Calculated properties

## gas-phase reaction YI2 → YI + I
PBE0-D3(BJ) results
Y-I distance to the leaving ligand in the reactant: 2.793 Å
total Wiberg-Mayer bond order to the leaving ligand: 1.06
relaxed force constant of the bond that breaks: 133 N/m
Bader charge on the leaving ligand in the reactant: -0.69 e
electronic dissociation energy to unrelaxed fragments: 389 kJ/mol

## gas-phase reaction YCp2I → YCp2 + I
PBE0-D3(BJ) results
Y-I distance to the leaving ligand in the reactant: 2.894 Å
total Wiberg-Mayer bond order to the leaving ligand: 0.87
relaxed force constant of the bond that breaks: 104 N/m
Bader charge on the leaving ligand in the reactant: -0.73 e
electronic dissociation energy to unrelaxed fragments: 433 kJ/mol